Computed values

r2SCAN run on low-density amorphous InGaZnO₄ (5.53 g/cm³), O atom (bonded to 2 In, 1 Ga and 1 Zn; 3.61 Å from the defect) at an O vacancy (charge 0; the missing O was bonded to 2 In and 2 Zn; nearest metals In at 1.6 Å, In at 1.9 Å, Zn at 2.4 Å, Zn at 3.1 Å and Ga at 3.6 Å) (remark: such values missed their lab check; a learned potential made the glass) finished: C_Q(¹⁷O) = 2.15 MHz, quadrupolar asymmetry parameter η_Q = 0.54